Simulation summary

Mg6SnO8 (space group Fm-3m), (100) surface, ending in O over Mg4O2, from the bulk band edges / hybrid DFT (HSE06) / ionization potential (IP): 6.52 eV
La3InO6 (space group Cmc21), (010) surface, ending in 2 O over O and In, from the bulk band edges / DFT (r2SCAN) / ionization potential (IP): 6.24 eV
CaP4O11 (space group P21/c), (10-1) surface, ending in half a plane of O over half a plane of O and PO, from the bulk band edges / DFT (r2SCAN) / ionization potential (IP): 8.94 eV
BaCu2O3 (space group Cmmm, orthorhombic), (001)-oriented surface, terminated by a half layer of Ba, with Cu2O3 beneath, from the bulk band edges / hybrid DFT (HSE06) / ionization potential (IP): 2.65 eV
Ga2CrVO6 (space group R3, rhombohedral), (11-20)-oriented surface, O-terminated, with 2 O beneath, from the bulk band edges / r2SCAN+U / ionization potential (IP): 5.96 eV
AuGeP (space group C2, monoclinic), (100)-oriented surface, P-terminated, with Ge beneath, from the bulk band edges / hybrid DFT (HSE06) / ionization potential (IP): 5.21 eV
CaSi2B2O8 (space group Pnma), (101) surface, ending in 2 O over Ca, from the bulk band edges / DFT (r2SCAN) / ionization potential (IP): 7.62 eV
Zn2ScSbO6 (space group R3), (11-20) surface, ending in O over O and O, from the bulk band edges / DFT (r2SCAN) / ionization potential (IP): 7.49 eV
BeSiSb2 (space group I-42d, tetragonal), (001)-oriented surface, terminated by a half layer of Sb, with BeSi beneath, from the bulk band edges / hybrid DFT (HSE06) / ionization potential (IP): 4.85 eV
CoPO3F·3H2O (space group P-1, triclinic), (101)-oriented surface, terminated by 2 H (out of OH2), with O, FH, O (out of OH2) and OH beneath, from the bulk band edges / r2SCAN+U+rVV10 / ionization potential (IP): 6.24 eV
MgGa2V3O8 (space group C2/m, monoclinic), (001)-oriented surface, Ga-terminated, with 4 O beneath, from the bulk band edges / hybrid DFT (HSE06) / ionization potential (IP): 4.94 eV
ZnBe3O4 (space group I-42m, tetragonal), (103)-oriented surface, terminated by a half layer of O, with Be beneath, from the bulk band edges / hybrid DFT (HSE06) / ionization potential (IP): 8.03 eV
InSb2S4Cl (space group C2/m, monoclinic), (001)-oriented surface, SbS-terminated, with S beneath, from the bulk band edges / r2SCAN+rVV10 / ionization potential (IP): 5.54 eV
Sr2ZnHfS5 (space group Cmc21), (010) surface, ending in half a plane of S over Zn, S, Sr, Sr, S, S and Hf, from the bulk band edges / hybrid DFT (HSE06) / ionization potential (IP): 6.86 eV
La6WO12 (space group R-3, rhombohedral), (21-34)-oriented surface, terminated by 2 O, with La6WO8 beneath, from the bulk band edges / DFT (r2SCAN) / ionization potential (IP): 5.09 eV
LuYO3 (space group C2, monoclinic), (110)-oriented surface, O-terminated, with YO and Y2O beneath, from the bulk band edges / DFT (r2SCAN) / ionization potential (IP): 4.97 eV
Hg2P3Cl (space group C2/c), (110) surface, ending in P over Hg, from the bulk band edges / DFT (r2SCAN) / ionization potential (IP): 5.66 eV
La4Ge3S12 (space group R3c, rhombohedral), (10-10)-oriented surface, Ge-terminated, with LaS beneath, from the bulk band edges / hybrid DFT (HSE06) / ionization potential (IP): 5.78 eV
C24H24Cl6Cu2N4O8 (space group P-1, triclinic), (010)-oriented surface, terminated by H (out of CH2), with H (out of CH), C (out of CH2), H (out of CH), Cl (out of HCl), CO (out of C3OH), a half layer of H, Cl (out of N2Cl) and C beneath, from the bulk band edges / hybrid DFT (HSE06) / ionization potential (IP): 7.11 eV
AgAlTeS (space group Cc, monoclinic), (110)-oriented surface, S-terminated, with Al beneath, from the bulk band edges / r2SCAN+rVV10 / ionization potential (IP): 5.82 eV
Ba3IrO6 (space group C2/m, monoclinic), (11-1)-oriented surface, O-terminated, with Ba beneath, from the bulk band edges / DFT (r2SCAN) / ionization potential (IP): 3.58 eV
K3GeO3(NH2) (space group P-1), (001) surface, ending in K over K and O, from the bulk band edges / DFT (r2SCAN) / ionization potential (IP): 3.13 eV
HgZnTe2 (space group Pmc21), (110) surface, ending in HgZnTe2 over HgZnTe2, from the bulk band edges / hybrid DFT (HSE06) / ionization potential (IP): 5.37 eV
calcium titanate (CaTiO3) (space group Cmcm, orthorhombic), (010)-oriented surface, Ca2O2-terminated, with O beneath, from the bulk band edges / hybrid DFT (HSE06) / ionization potential (IP): 4.91 eV
BaTeF6 (space group Fdd2), (010) surface, ending in F over F, from the bulk band edges / hybrid DFT (HSE06) / ionization potential (IP): 9.60 eV
CaMg3SiN4 (space group I41/a, tetragonal), (110)-oriented surface, N-terminated, with Ca, Ca and N beneath, from the bulk band edges / hybrid DFT (HSE06) / ionization potential (IP): 4.48 eV
KNdW2O8 (space group C2/m), (010) surface, ending in Nd over 2 O and W, from the bulk band edges / hybrid DFT (HSE06) (remark: 4f levels left out) / ionization potential (IP): 6.11 eV
C9H11Cd2NO13 (space group P-1, triclinic), (001)-oriented surface, terminated by a half layer of H, with H2O beneath, from the bulk band edges / r2SCAN+rVV10 / ionization potential (IP): 6.29 eV
ordered Hf0.75Ti0.25O2 (space group I-42m, tetragonal), (001)-oriented surface, terminated by 2 O, with 2 Hf beneath, from the bulk band edges / DFT (r2SCAN) / ionization potential (IP): 8.11 eV
Cu2MgSnTe4 (space group I-4), (110) surface, ending in Te over CuSn, from the bulk band edges / r2SCAN+rVV10 / ionization potential (IP): 5.10 eV
YAsP4 (space group P21/m), (10-1) surface, ending in As (out of YAs) over Y (out of YAs) and 2 P, from the bulk band edges / DFT (r2SCAN) / ionization potential (IP): 5.01 eV
C13H14Cl2N2Pb (space group P21/m, monoclinic), (001)-oriented surface, terminated by 2 H, with 2 H and Cl beneath, from the bulk band edges / hybrid DFT (HSE06) / ionization potential (IP): 6.06 eV